Nb3Ru (Cmcm), +1% biaxial strain in the (001) plane | PBEsol | density of states N(E) averaged over approximately EF ± 0.2 eV 0.604 states/eV per atom | total energy per atom referenced to zero strain 2.880 meV/atom | ⟨σ∥⟩ (tension positive) 3.098 GPa